formula	system	theory	remark	result
bare (-111) surface of monoclinic HfO2	N atom (in C3H8N; bonded to 2 C, and to Hf of the surface) of the adsorbed product of the step Hf(NEtMe)4 → Hf(NEtMe)3* + NEtMe*, coverage 0.76 per nm²	HSE06 ΔSCF on r2SCAN+rVV10 geometries	its lab check passed, but had no case like this; the product may have lower forms	N 1s XPS binding energy referred to the vacuum level of the surface before adsorption and calibrated to a single measured peak 401.94 eV
dehydrated a-SiO2 (strained, exposed Si sites, 1.4 free OH nm⁻²)	N atom (in C9H24N3Zr; bonded to 2 C and Zr; N-C 1.45 to 1.47 Å, N-Zr 2.12 Å) of reacted Zr(NEtMe)4 (split into C9H24N3Zr (on O and Si) and C3H8N (on Si)), coverage 0.69 per nm²	PBEsol ΔSCF on r2SCAN+rVV10 geometries	its lab check passed, but had no case like this; one small patch, and a learned potential made the glass; the surface is metastable, as it has a lower form; other products may be lower	N 1s XPS binding energy referred to the vacuum level of the surface before adsorption and calibrated to a single measured peak 402.54 eV
β-Si3N4(0001) surface with 6.0 NH2 and 6.0 NH groups per nm²	surface N atom (bonded to 2 H and 2 Si; donating 2 H bonds to N; 1.4 Å below the adsorbate-free surface's top heavy atom) beside the adsorbed product of the step N-H* + WF6 → N-WF5* + HF, coverage 0.67 per nm²	r2SCAN ΔSCF on r2SCAN+rVV10 geometries	its lab check passed, but had no case like this; the product may have lower forms	N 1s XPS binding energy referred to the vacuum level of the surface before adsorption and calibrated to a single measured peak 402.94 eV; N 1s chemical shift referenced to the substrate's own N 1s line 2.52 eV; N 1s initial-state shift vs. the substrate line 2.02 eV; final-state component of the N 1s CLS (referenced to the substrate line) 0.50 eV
Ru(0001) (clean surface)	N atom (in N2; bonded to N) of reacted N2O (split into N2 (on Ru) and O (on Ru)), coverage 0.99 per nm²	RPBE ΔSCF on r2SCAN+rVV10 geometries	other products may be lower	N 1s BE (vs. E_F, one-point calibration to experiment) 398.57 eV
bare (10-10) face of AlN	surface N atom (bonded to 3 Al, and to C of the adsorbate; level with the adsorbate-free surface's top heavy atom) beside intact adsorbed acetic acid, coverage 1.08 per nm²	PBEsol ΔSCF on r2SCAN+rVV10 geometries	its lab check passed, but had no case like this; at best metastable, as a reacted form is lower	N 1s XPS binding energy referred to the vacuum level of the surface before adsorption and calibrated to a single measured peak 401.78 eV; N 1s chemical shift referenced to the substrate's own N 1s line 0.43 eV
Si(100)-(2×1), with one F on each dimer atom	N atom (bonded to 2 C and Si, and to Si of the surface) of intact adsorbed SiMe3(NMe2), coverage 0.85 per nm²	HSE06 ΔSCF on r2SCAN+rVV10 geometries	its lab check passed, but had no case like this	N 1s XPS binding energy referred to the vacuum level of the surface before adsorption and calibrated to a single measured peak 406.29 eV
amorphous HfO2 between TiN(001) electrodes with 5.2 more O per nm²	N atom (bonded to 5 Ti at 2.12 to 2.18 Å and 1 La at 2.98 Å; bonded to the added La; in the electrode's outer plane) at La on Hf's site (2.9 Å into the amorphous HfO2 from the electrode's outer plane) in a stack	r2SCAN ΔSCF	atoms' shifts narrowly missed their lab check; one small model of the interface; the stack has a lower, rebuilt form; includes a wider rearrangement of the stack; atoms move off their sites	N 1s BE (vs. E_F, calibrated to one measured line) 396.49 eV; ΔE_B(N 1s) relative to the electrode-interior average without the defect -0.80 eV